{"formula": "CrReO₄", "sg": "#12", "xc": "r²SCAN+U", "density [g/cm³]": 8.13, "energy above competing phases [meV/atom]": 0, "states at Fermi level [per eV per atom]": 0.08}
{"formula": "CaScSbTe", "sg": "R3m", "xc": "PBE", "net magnetic moment [μB per atom]": 0.0}
{"formula": "RbSr2Ta3O10", "sg": "P4/mmm", "xc": "HSE06", "computed band gap [eV]": 3.5}
{"formula": "NaLi₂P", "sg": "#59", "xc": "r2SCAN", "electronic permittivity by r2SCAN": 5.92}